With HSE06-D3//r²SCAN+rVV10, we obtain for CF4 adsorbate on non-crystalline InGaZnO4 with an areal density of 6.9 OH groups per nm² (molecular adsorption, coverage 0.86 nm⁻²) (remark: not checked against measurements; one small patch, and a learned potential made the glass; the surface is metastable, as it has a lower form) an adsorption energy, negative when adsorption is favourable of -0.23 eV.